Task: estimate the r2SCAN+rVV10 result for a surface Ru atom (bonded to 6 Al and 4 Ru, and to N of the adsorbate; 0.1 Å above the adsorbate-free surface's top heavy atom) beside reacted Sn(NMe2)4 (split into C6H18N3Sn (on Al and Ru) and C2H6N (on Al and Ru)) on bare, unpassivated (110) RuAl (adsorbate coverage of 1.00 per nm²) (remark: other products may be lower).
Answer: shortest Ru–Al bond length 2.58 Å, maximum bond distance r_max(Ru–Al) 2.70 Å, minimum Ru–Ru bond length 2.89 Å, longest Ru-Ru bond distance 3.08 Å and interatomic distance of the Ru-N bond (substrate to adsorbate) 2.21 Å